Computed values

(321)-oriented IrZr3 surface [I-42m, #121]
functional: DFT (r2SCAN)
E_surf: 1.84 J/m²

(101)-oriented As3Cd2PSi2 surface [C2, #5]
functional: DFT (r2SCAN)
E_surf: 0.68 J/m²

NiAuSn [Pnma], (101) surface, no spin
functional: DFT (r2SCAN)
E_surf: 1.12 J/m²

(11-20)-oriented Al2Hf6Ni surface [P-62m, #189], nonmagnetic calculation
functional: DFT (r2SCAN)
E_surf: 2.05 J/m²

Ba(C6H4O2N)(NO3) [P-1], (130) surface
functional: r2SCAN+rVV10
E_surf: 0.28 J/m²

(20-1)-oriented MnS2Sc2Se2 surface [Cm, #8]
functional: DFT (r2SCAN)
E_surf: 0.49 J/m²

(100)-oriented O2Ti5 surface [C2/c, #15]
functional: DFT (r2SCAN)
E_surf: 2.08 J/m²

(0001)-oriented Al2B2O7Pb surface [R32, #155]
functional: DFT (r2SCAN)
E_surf: 0.42 J/m²

(11-1)-oriented BFeSi surface [C2/m, #12]
functional: DFT (r2SCAN)
E_surf: 1.80 J/m²

(110)-oriented α-MnMoO4 surface
functional: r2SCAN+U
E_surf: 0.26 J/m²

(001)-oriented HfSbZr surface [I4/mmm, #139]
functional: DFT (r2SCAN)
E_surf: 1.23 J/m²

GdZnIn [P63/mmc], (10-13) surface
functional: DFT (r2SCAN)
E_surf: 1.08 J/m²